Formula & Symmetry & Theory & Median of the energy distribution of optical transitions [eV] \\
\hline
Mg2SnGe3O6 & No. 8 & r2SCANh & 6.402 \\
Sr3Nb2O8 & No. 166 & HSE & 10.42 \\